Computed values

DFT-HSE06 run on Ga4NPAs2 [Amm2] finished: ΔH_f = -0.26 eV atom⁻¹
DFT-r2SCAN run on tetragonal Hf₄CoPd intermetallic [P4/mmm] finished: ΔH_f = -0.37 eV atom⁻¹
DFT-r2SCAN run on hexagonal Ca₃Ag intermetallic [P6̄m2] finished: ΔH_f = -0.06 eV atom⁻¹
DFT-HSE06 run on tetragonal Zr₂TiPt intermetallic [P4/mmm] (remark: doubtful: it includes the strain energy of another functional's geometry) finished: ΔH_f = -0.55 eV atom⁻¹
PET-OMat-S (machine-learned potential) run on monoclinic Nb₆Pt₃CuNi₂ intermetallic [C2/m] finished: ΔH_f = -0.36 eV atom⁻¹
DFT-r2SCAN run on cubic Mg₃ZnSi₂ (magnesium zinc silicide) [Pn3̄m] finished: ΔH_f = -0.10 eV atom⁻¹
AM05 run on NaH2I [Pmmn] (remark: doubtful: it includes the strain energy of another functional's geometry) finished: ΔH_f = -0.63 eV atom⁻¹
PET-MAD-S 1.6 (machine-learned potential) run on GeSSe [I212121] finished: ΔH_f = -0.36 eV atom⁻¹
DFT (LDA) run on cubic K₆OTe₂ [Fm3̄m] finished: ΔH_f = -1.13 eV atom⁻¹
r²SCAN+D3(BJ)-ATM run on tetragonal TiRhAg₂Al₈ intermetallic [P422] finished: ΔH_f = -0.10 eV atom⁻¹
MACE-MPA-0+D3(BJ) (machine-learned potential) run on tetragonal CsCaBr₃ (cesium calcium bromide) [P4/mbm] finished: ΔH_f = -2.29 eV atom⁻¹
BEEF-vdW run on monoclinic IrSbP [P2₁/c] finished: ΔH_f = -0.51 eV atom⁻¹
optB88-vdW run on SnZn3Se3Te [R3m] (remark: doubtful: it includes the strain energy of another functional's geometry) finished: ΔH_f = -0.48 eV atom⁻¹
r²SCAN+SOC run on VNbRh6 [P4/mmm] finished: ΔH_f = -0.48 eV atom⁻¹
DFT-HSE06 run on orthorhombic TiMoSi (titanium molybdenum silicide) [Ima2] (remark: doubtful: it includes the strain energy of another functional's geometry) finished: ΔH_f = -0.59 eV atom⁻¹
DFT-HSE06 run on chalcopyrite CuInSe₂ [I4̄2d] finished: ΔH_f = -0.60 eV atom⁻¹ [measured: formation enthalpy -200 kJ/mol]
DFT-HSE06 run on tetragonal NbPt₂Ni intermetallic [I4̄m2] finished: ΔH_f = -0.64 eV atom⁻¹
DFT-HSE06 run on rhombohedral PbSi₆C₂Ge₅ [R3m] finished: ΔH_f = 0.36 eV atom⁻¹
DFT-PBEsol run on hexagonal Hf₂TlN (hafnium thallium nitride) [P6₃/mmc] finished: ΔH_f = -1.03 eV atom⁻¹
vdW-DF3-opt1 run on monoclinic YAgS₂ (yttrium silver sulfide) [C2] finished: ΔH_f = -1.47 eV atom⁻¹
PET-OMat-S (machine-learned potential) run on TiV6Ga [Amm2] finished: ΔH_f = -0.08 eV atom⁻¹
r²SCAN-L run on rhombohedral SbAsP₆ [R3] finished: ΔH_f = 0.09 eV atom⁻¹
BEEF-vdW run on cubic Ta₆AlGe (tantalum aluminum germanide) [Pm3̄] finished: ΔH_f = -0.12 eV atom⁻¹
DFT-r2SCAN run on monoclinic Mg₆Hf₂ZrIn₃ intermetallic [C2/m] finished: ΔH_f = -0.18 eV atom⁻¹
DFT-PBEsol run on monoclinic Ta₂Ru₂RhCo₃ intermetallic [C2/m] finished: ΔH_f = -0.25 eV atom⁻¹
optB86b-vdW run on monoclinic InAl₃P₄ (indium aluminum phosphide) [Cm] (remark: doubtful: it includes the strain energy of another functional's geometry) finished: ΔH_f = -0.53 eV atom⁻¹
DFT-HSE06 run on rhombohedral CaGeIn₄Se₈ [R3m] finished: ΔH_f = -0.71 eV atom⁻¹
DFT-PBEsol run on tetragonal Fe₂Pt₃ intermetallic [I4/mmm] finished: ΔH_f = -0.20 eV atom⁻¹
DFT-r2SCAN run on tetragonal AgAl₂AsSe₂ [I4̄m2] finished: ΔH_f = -0.68 eV atom⁻¹
MS-B86bl run on Cs2K2OBr2 [I4/mmm] finished: ΔH_f = -1.47 eV atom⁻¹
DFT-r2SCAN run on rhombohedral Ag₃AuS₂ (silver gold sulfide) [R3̄m] finished: ΔH_f = -0.11 eV atom⁻¹
PET-OMAD-S (machine-learned potential) run on rhombohedral Ta₃W₂ intermetallic [R3̄m] finished: ΔH_f = -0.09 eV atom⁻¹